compound  space group  system  theory  remark  result
LuAl  Pbcm  r2SCAN structure, axes c < a < b  r²SCAN+SOC  -  resistivity–mean free path product for transport along a, constant-λ approximation 30.5 ×10⁻¹⁶ Ω m²; (ρ₀λ)_b, constant mean free path 30.8 ×10⁻¹⁶ Ω m²; ρ₀λ product along c (constant mean free path approximation) 16.9 ×10⁻¹⁶ Ω m²; ρλ product (constant mean free path, from the direction-averaged conductivity) 24.1 ×10⁻¹⁶ Ω m²
near-interface Ga dangling bond backed by three N, SiO₂ on the polar faces of Al₀.₂₅Ga₀.₇₅N  -  0.6 Å into the Al0.25Ga0.75N from interface 1, the metal face, (0001), of Al0.25Ga0.75N against SiO2, total charge 0, reaction: Ga• + H2 → Ga-H + H  HISS  one path at one site in one model; the H2 is bound to the site; the released atom ends up bonded, not free; not checked against measurements  initial-state energy relative to the isolated neutral dangling bond and gas-phase H₂ -0.35 eV; apparent reaction barrier measured from the isolated neutral dangling bond and gaseous H₂ 1.03 eV; EFS relative to neutral DB + H₂(g) -0.27 eV; ΔE_rxn (separated reactants → separated products) 1.07 eV
hydrogenated amorphous silicon carbonitride (SiCN:H) with 39% H (modelled as Si36N22C28H54)  -  reaction Si-N + HF → Si-F + H-N of one molecule with one Si-N bond, at one 1.77 Å bond picked as typical, with the attacked Si bonded to 1 N and 3 C, and the leaving N to 3 Si at angles of 113° and 119° to the bond  transition-state theory on r²SCAN+rVV10  not checked against measurements; the glass is a bond-switching model; the highest of 2 saddles; no tunnelling or back reaction  pre-exponential factor including the ZPE term at 900 °C (log10 of the value in s⁻¹) 12.2
nitrogen substituting for oxygen in amorphous indium zinc oxide with In:Zn = 1:1  -  at EF = E_CBM, against ½N₂ and ½O₂  HISS  a learned potential made the glass; not checked against measurements, and a related check on crystals missed  standard deviation of the site-dependent formation energy for the charge state q = +1 0.56 eV; standard deviation of the site-dependent formation energy for the charge state q = -1 0.19 eV
a-InGaZnO₄ at a low density of 4.75 g/cm³  -  Ga atom (neighbours O at 1.81, 1.83 and 1.83 Å; nearest metal In at 3.02 Å; 2.05 Å from the defect) at an O vacancy (charge +1; the missing O was bonded to 2 In, 1 Ga and 1 Zn; nearest metals Ga at 2.1 Å, In at 2.1 Å, Zn at 2.6 Å, In at 2.6 Å and Zn at 3.5 Å)  LAK on r²SCAN geometries  a learned potential made the glass; this form is never the stable one in HSE06  s-projected atomic spin population (PAW sphere) 0.030 electrons; np↑ − np↓ within the atomic PAW sphere 0.032 electrons; d spin density integrated over the atom's PAW sphere 0.013 electrons
bond-switching model of amorphous SiO₂ at normal density  -  one CO2 molecule  transition-state theory on rev-vdW-DF2 on r²SCAN+rVV10 geometries  not checked against measurements; the glass is a bond-switching model; uncertain by an order of magnitude or more; a real film may be far more permeable  log10 of the permeability coefficient in mol/(m·s·Pa) at infinite dilution and 200 °C, median over 5 simulation cells -24.9; log10 of the permeability coefficient in mol/(m·s·Pa) at infinite dilution and 400 °C, median over 5 simulation cells -22.2; log10 of the permeability coefficient in mol/(m·s·Pa) at infinite dilution and 900 °C, median over 5 simulation cells -19.4
Rh  Fm-3m  free-standing 1.21 nm thick (110) film, 9 atomic layers  PBEsol on rescaled r²SCAN geometries  not checked against measurements  E − E_bulk per atom at 0 K 0.400 eV per atom; excess energy normalized by the nominal surface area at 0 K 2.86 J m⁻²
SiCl₂(ads) on Si-terminated WSi₂(112), tetragonal phase  -  -  rev-vdW-DF2  this method missed its lab check  adsorption energy (negative values indicate binding) -2.21 eV; ΔEf (vs. HCl(g), SiH₄(g), H₂(g)) -2.41 eV
a shorted capacitor of wurtzite AlN (0001) between Si-ended NiSi2(111) electrodes  -  8 cation planes thick, fluorite-type NiSi2 strained to fit the film, abrupt single-domain model, at the interface that the polarization points toward  r²SCAN+rVV10  not checked against measurements; the electrode is strained by up to 5.8%; an electrode reconstructed  areal density of Al(film)–Ni(electrode) contacts 3.0 per nm²; min. contact length (film Al to electrode Ni) 2.47 Å; mean interfacial bond length between film Al and electrode Ni 2.47 Å; areal density of Al(film)–Si(electrode) contacts 9.0 per nm²; min. contact length (film Al to electrode Si) 2.52 Å; mean interfacial bond length between film Al and electrode Si 2.52 Å
polar orthorhombic (Pca21) ZrO2 with Si on 3.12% of the cation sites and uncompensated vacancies on 1.56% of the O sites  -  stress-free, one quasi-random Zr31SiO63 cell, lowest unconstrained path found for polarization reversal in 32 formula units  r2SCAN  not checked against measurements; may be too low; the saddle is unconfirmed; a path that begins at a vacancy wasn't tried  ferroelectric switching barrier 58.9 meV per formula unit
D513 Ni2Al3(11-20) / 7.4 F atoms per nm² / D513 Ni2Al3(11-20) junction  -  stack given from the bottom upwards, close-packed rows aligned  PBEsol  the same calculation in r2SCAN missed its lab check; an idealized interface; a lower structure may exist  smallest work of separation among the possible fracture planes 2.04 J m⁻²
solid Cu(C5H2F7N2)2 (C5H2F7N2 has SMILES N=C(C(F)=C([NH-])C(F)(F)F)C(F)(F)F)  -  molecular crystal, space group P21/c, Z = 2 in the primitive cell  rev-vdW-DF2  this method missed its lab check on differences between like compounds; probably too high, as the crystal has no thermal expansion or disorder  entropy change on sublimation at 298 K and 1 bar 261 J/(mol K)
bare AlN (10-10) substrate  -  C atom (bonded to 3 H and C) of intact adsorbed acetic acid, adsorbed at a surface density of 1.08 × 10¹⁴ per cm²  PBEsol ΔSCF on r²SCAN+rVV10 geometries  its lab check passed, but had no case like this; at best metastable, as a reacted form is lower  C 1s BE (vs. E_vac of the adsorbate-free surface, one-point calibration to experiment) 288.89 eV
zircon-type HfSiO₄  -  N atom occupying an O lattice site (N_O), charge -1, Cs symmetry, local vibrational mode: the 2nd highest of 2, in a phonon gap  HSE06 at r²SCAN's lattice  its lab check passed, but had no case like this; may lie within the host's longitudinal optical band  harmonic wavenumber ν̃ 707 1/cm
Ir(111), with a quarter layer of O in fcc hollows (2×2)  -  surface Ir atom (bonded to 9 Ir, and to Br of the adsorbate; 1.2 Å below the adsorbate-free surface's top heavy atom) beside intact adsorbed Br2, coverage 0.98 per nm²  r²SCAN ΔSCF on r²SCAN+rVV10 geometries  at best metastable, as a reacted form is lower  binding energy of the Ir 4f7/2 photoemission line (zero at the Fermi level, calibrated using one measured line) 60.48 eV; EB(Ir 4f7/2) − EB(substrate Ir 4f7/2) -0.33 eV; initial-state contribution to the Ir 4f7/2 core-level shift relative to the substrate peak -0.39 eV; final-state relaxation term in BE(Ir 4f7/2) − BE(substrate Ir 4f7/2) 0.06 eV
gas-phase DEA pathway from PH(CF₃) to the fragment anion CF₃⁻ and its neutral counterpart PH  -  -  CCSD(T)//ωB97X-D3(BJ)  not checked against measurements  0 K thermochemical threshold energy 1.05 eV
amorphous Si3N4 with 4.3 NH2 and 4.3 NH per nm²  -  reaction N-H* + TiCl4 → N-TiCl3* + HCl at a full inhibitor layer of acetic acid (bound by AcOH + NH2* → C2H3O2* + NH3; 4.3 per nm²), 1.16 nm² cell, gas at 10 Pa  transition-state theory on HSE06-D3(BJ)//r²SCAN+rVV10  not checked against measurements; its edge-sharing tetrahedra may be unusually reactive; one patch of a glass that a learned potential made; the slab has a lower form; with estimated vibrations  base-10 logarithm of the per-site net rate in s⁻¹ at 150 °C, assuming no competing reactions -3.2; base-10 logarithm of the per-site net rate in s⁻¹ at 250 °C, assuming no competing reactions -2.1; base-10 logarithm of the per-site net rate in s⁻¹ at 350 °C, assuming no competing reactions -1.8
MoSi₂ (C11b structure) with Mo replaced by Ni at the (112)[1-10] STGB  -  number of solute atoms per unit GB area = 1.22 nm⁻²  r2SCAN  -  closest Ni-Si approach 2.37 Å; closest Ni-Mo approach 2.97 Å; Bader charge qB of the Ni impurity -0.30 e; extra boundary-normal displacement of the grains compared with the clean boundary (positive = expansion) -0.01 Å
AlI₂⁻ formation by gas-phase elimination of atomic F from AlFI₂⁻  -  -  ωB97M-V//ωB97X-D3(BJ)  not checked against measurements  D(0 K) 5.17 eV
gas-phase reaction SiCl3CH2CHCH2 → CH2CHCH2 + SiCl3  -  -  a collision-limit estimate on PBE0-D3(BJ) with Lindemann falloff  not checked against measurements  log₁₀ kub (s⁻¹), upper bound at T = 300 °C and p(N₂) = 100 Pa -8.8
amorphous WO₃ with 4.1 × 10¹⁴ OH/cm² (model of W native oxide)  -  MoCl5 adsorbed on a full inhibitor layer of (dimethylamino)trimethylsilane (bound by SiMe3(NMe2) + H* → SiC3H9* + C2H7N; 2.7 per nm²), less one molecule per cell,, cell footprint 1.46 nm², gas pressure set to 10 Pa  transition-state theory on HSE06-D3(BJ)//r²SCAN+rVV10  not checked against measurements; one patch of a glass that a learned potential made; with estimated vibrations  log10(equilibrium coverage) of the molecularly adsorbed species at 400 °C, as a fraction of sites and with reactions neglected -6.4
cubic In₂O₃  -  Zr atom occupying an In lattice site (Zr_In), In(C2) site, q = +1, without phonon-carrier scattering  r²SCAN + T-matrix and Boltzmann transport  this method missed its lab check on dopants that give free carriers; the defect's scattering is probably a little low  lattice thermal conductivity κL (300 K, 1e17 defects/cm³) 13.4 W m⁻¹ K⁻¹; phonon thermal conductivity at 300 K and a defect density of 1 × 10¹⁸ cm⁻³ 13.4 W m⁻¹ K⁻¹; lattice thermal conductivity at 300 K for a defect concentration of 1 × 10¹⁹ cm⁻³ 13.4 W m⁻¹ K⁻¹; 300 K lattice thermal conductivity at a defect density of 1E20 cm-3 13.1 W m⁻¹ K⁻¹; κph (T = 300 K, n_def = 1 × 10²¹ cm⁻³) 11.3 W m⁻¹ K⁻¹
an adlayer of SiH3 on Mo(321)  -  1.11 nm² cell  rev-vdW-DF2  at best metastable in rev-vdW-DF2  work function at a coverage of 6.3 per nm² 4.71 eV; layer-averaged Bader charge of the adsorbates at a surface density of 6.3 nm⁻² -0.42 e
In_4 on bare β-Mo₂N-type tetragonal W₂N(001)  -  most stable isomer lying flat on the surface  PBEsol  the surface is metastable, as it has a lower form  smallest In-In separation within the cluster 3.08 Å; closest contact with a surface N atom 2.45 Å; qB(cluster) 0.11 e; net Hirshfeld spin moment of the cluster 0.0 μ_B; adhesion energy relative to the free cluster frozen in its supported geometry (positive = bound) 9.40 eV